Formula  Space group  Functional  Density of states within about 0.4 eV of the Fermi level [states/eV per atom]  Energy of mixing from Ta2Ni and Nb2Ni in the I4/mcm structure [meV/atom]
TaNbNi  Ima2  MS-PBEl  0.953  0.060